Computed values

PBE gives ordered InAs0.25Sb0.25P0.5 (Amm2) an incompressibility of 49 GPa.
PBEsol predicts that the (11-20) surface of MgCdTe2 (R3m) (4.6 Å film) has a mean nearest-neighbour distance of 2.724 Å, an extent of the slab's atomic coordinates along the surface normal of 2.796 Å and a minimum interatomic distance of 2.720 Å.
r²SCAN+rVV10 predicts that tin incorporated on the titanium sublattice (SnTi) (site 1 of 4) in Ti2CN (Cmmm) (6.25% Sn doping) has a DOS within ~0.4 eV of EF of 0.289 states/eV per atom.
LDA gives ordered Cd0.25Mg0.75Se0.25Te0.5S0.25 (Pmm2) a speed of sound (shear waves, polycrystal) of 1.859 km/s and a Debye temperature (elastic) of 204.3 K.
PET-OMAD-S (machine-learned potential) gives In2Ga4P3As3 (Cm) an incompressibility of 66 GPa.
HSE06@PBE gives an atomically thin sheet of In5GaSe3Te2S a calculated electronic band gap of 2.4 eV.
LAK predicts that the (3 1 1) facet of cubic strontium fluoride (Fm-3m) (13.9 Å slab) (remark: doubtful: the cell's symmetry or starting geometry may have kept it from a lower structure) has a conduction band minimum below the vacuum level of 1.2 eV.
PBEsol gives InGa2AlSb4 (Pmm2) (under -2.25% of biaxial strain in the (100) plane ({100} on the underlying tetragonal axes)) an a-axis length of 4.309 Å, a lattice parameter b of 4.475 Å and a unit-cell edge length c of 12.16 Å.